{"compound": "WAsBr", "system": "Te_As in a sheet, at an equibiaxial in-plane strain of +2%, 1 of every 12 replaced", "method": "vdW-DF-cx", "remark": "doubtful: it includes the strain energy of another functional's geometry", "substitutional energy [eV]": -0.02}